Calculations on orthorhombic Mn$_{5}$Si in Amm2, orthorhombic with r2SCAN yield a site moments (Si) of -0.05 μB. With r2SCAN, we obtain for Zr3FeRu2 in P4/mmm a formation energy of -0.49 eV per atom. With r2SCAN, we obtain for Ti3VIn2 in P-3m1 a mean interband ε2 from 800 to 2500 nm of 29. Calculations on monoclinic C$_{2}$H$_{6}$MgO$_{6}$ (magnesium formate dihydrate) in P2$_{1}$/c, monoclinic with r2SCAN+rVV10 yield a volume of 9.1 Å³ per atom. With r2SCAN, we obtain for Mg2Co in Fddd a nearest neighbours (Co–Co) of 2.54 Å and a nearest neighbours (Mg–Co) of 2.63 Å. Calculations on rhombohedral YFrS$_{2}$ in R$\bar{3}$m, rhombohedral with r2SCAN+rVV10 yield a field gradient Vzz (Fr) of -44.9 ×10²¹ V/m², a field gradient's asymmetry (Fr) of 0.00, a field gradient Vzz (Y) of 2.59 ×10²¹ V/m², a field gradient's asymmetry (Y) of 0.00, a field gradient Vzz (S) of -0.24 ×10²¹ V/m² and a field gradient's asymmetry (S) of 0.00. With r2SCAN, we obtain for monoclinic AlGe in Cm, monoclinic a mean Bader basin volume (Al) of 9.5 Å³ and a mean Bader basin volume (Ge) of 30.8 Å³. With r2SCAN, we obtain for tetragonal ZnNi$_{3}$Ca$_{2}$Ge$_{4}$ in P$\bar{4}$m2, tetragonal a plasma frequency of 5.02 eV, a rms Fermi velocity of 6.04 ×10⁵ m/s, a resistivity times mean free path of 12.3 ×10⁻¹⁶ Ω m², a lowest plasma frequency of 3.96 eV, a highest plasma frequency of 5.47 eV and a resistivity times mean free path along best axis of 10.4 ×10⁻¹⁶ Ω m². With r2SCAN, we obtain for cubic InCuNiHf in F$\bar{4}$3m, cubic an electrons per atom (filled shells, In 5s) of 1.1, a band centre from the Fermi level (filled shells, In 5s) of -6.85 eV, an electrons per atom (filled shells, In 5p) of 2.7 and a band centre from the Fermi level (filled shells, In 5p) of -3.31 eV. With r2SCAN, we obtain for tetragonal GaNi$_{6}$Mo in P4/mmm, tetragonal a unscreened plasma energy of free electrons of 2.78 eV, a least unscreened plasma energy over polarisations of 2.35 eV, a lowest plasmon of 15.19 eV, a plasmonic quality −ε1/ε2 at 633 nm of 0.26, a sunlight absorbed by an opaque piece of 33 % and a daylight through a 10 nm film of 13 %. With r2SCAN, we obtain for orthorhombic Nb$_{5}$P$_{3}$ in Pnma, orthorhombic a states at the Fermi level of 0.52 per eV per atom. With r2SCAN, we obtain for orthorhombic ReNd$_{2}$C$_{2}$ in Pnma, orthorhombic a mean interband ε2 from 800 to 2500 nm of 22. With r2SCAN, we obtain for La2Pt4Ge3Si in P-4m2 a plasma frequency of 4.49 eV, a rms Fermi velocity of 5.32 ×10⁵ m/s, a resistivity times mean free path of 13.9 ×10⁻¹⁶ Ω m², a lowest plasma frequency of 2.52 eV, a highest plasma frequency of 5.20 eV and a resistivity times mean free path along best axis of 10.5 ×10⁻¹⁶ Ω m². Calculations on rhombohedral SnRh$_{2}$MgO$_{6}$ in R3, rhombohedral with r2SCAN yield a bulk modulus of 204 GPa. Calculations on orthorhombic Np$_{2}$NiCsS$_{4}$ in Cmcm, orthorhombic with r2SCAN yield a mean Bader basin volume (Cs) of 33.4 Å³, a mean Bader basin volume (Ni) of 13.4 Å³, a mean Bader basin volume (Np) of 21.2 Å³ and a mean Bader basin volume (S) of 27.5 Å³. With r2SCAN, we obtain for tetragonal Mn$_{2}$MoGeN in P4/mbm, tetragonal a resistivity times mean free path along worst axis of 19.2 ×10⁻¹⁶ Ω m². With r2SCAN, we obtain for hexagonal SnCuLu in P6$_{3}$/mmc, hexagonal a reflectance (450 nm) of 36 %, a reflectance (550 nm) of 52 %, a reflectance (633 nm) of 64 % and a reflectance (650 nm) of 64 %. Calculations on monoclinic PuAgCs$_{2}$Br$_{6}$ in C2/m, monoclinic with r2SCAN+U yield a calculated least direct gap of 1.99 eV and a calculated band gap with spin-orbit coupling of 1.80 eV. With r2SCAN, we obtain for hexagonal ZnAuZr$_{4}$C$_{2}$ in P$\bar{6}$m2, hexagonal a volume of 17.0 Å³ per atom. With HSE06, we obtain for cubic YSr$_{2}$AsO$_{6}$ in Fm$\bar{3}$m, cubic a calculated band gap of 5.83 eV. With r2SCAN+rVV10, we obtain for hexagonal Mg$_{2}$Ba$_{2}$Sb$_{2}$O in P6$_{3}$/mmc, hexagonal a mean Bader charge (Ba) of 1.36 e, a mean Bader charge (Mg) of 1.58 e, a mean Bader charge (Sb) of -2.12 e and a mean Bader charge (O) of -1.65 e. With r2SCAN, we obtain for rhombohedral Ir$_{2}$Sc$_{4}$Si in R$\bar{3}$m, rhombohedral a unscreened plasma energy of free electrons of 2.58 eV, a least unscreened plasma energy over polarisations of 2.47 eV, a lowest plasmon of 12.98 eV, a sunlight absorbed by an opaque piece of 50 %, a daylight through a 10 nm film of 28 % and a width of hyperbolic range of 0.00 eV. Calculations on monoclinic AuTlBr$_{2}$Cl$_{2}$ in C2/c, monoclinic with r2SCAN+rVV10 yield a mean Bader charge (Tl) of 0.77 e, a mean Bader charge (Au) of 0.67 e, a mean Bader charge (Br) of -0.29 e and a mean Bader charge (Cl) of -0.43 e. With r2SCAN, we obtain for SrGe(BO3)2 in R-3 a field gradient Vzz (O) of 8.69 ×10²¹ V/m², a field gradient's asymmetry (O) of 0.86, a quadrupole coupling size (O) of 5.38 MHz and a highest NQR line (O) of 1.46 MHz. With r2SCAN, we obtain for monoclinic CoLa$_{2}$Ge$_{2}$ in C2/m, monoclinic a volume of 23.4 Å³ per atom. Calculations on orthorhombic SnY$_{4}$Se$_{2}$ in Cmcm, orthorhombic with r2SCAN+rVV10 yield a magnetic moment of 0.04 μB per atom. Calculations on triclinic VCsPS$_{5}$ in P$\bar{1}$, triclinic with r2SCAN+rVV10 yield an effective density of valence states at 300 K of 1.4e+20 per cm³, a distance to the next valence band of its spin of 0.61 eV and a distance to the valence top of the other spin of 0.88 eV. Calculations on trigonal OsRuSrO$_{6}$ in P312, trigonal with r2SCAN yield a calculated least direct gap of 0.46 eV and a calculated band gap with spin-orbit coupling of 0.45 eV. With r2SCAN, we obtain for TaMn2Al5 in I4/mmm a volume of 14.5 Å³ per atom. With r2SCAN+rVV10, we obtain for Sc6Sn2BiTe3 in C2/m an interband ε2 (0.5 eV) of 4.0, an interband ε2 (0.75 eV) of 11, an interband ε2 (1 eV) of 14, an interband ε2 (1.25 eV) of 15, an interband ε2 (1.5 eV) of 17 and an interband ε2 (2 eV) of 13. With r2SCAN+U, we obtain for monoclinic CoCaPoO$_{5}$ in C2/c, monoclinic a calculated band gap of 0.26 eV. Calculations on Rb4BiPu3O12 in I4/mmm with r2SCAN yield an electron density of states mass of 1.1 m_e, an effective density of conduction states at 300 K of 3e+19 per cm³, a distance to the next conduction band of its spin of 0.00 eV, a distance to the conduction bottom of the other spin of 0.23 eV, a hole mass of 4.0 m_e and a hole density of states mass of 5.3 m_e.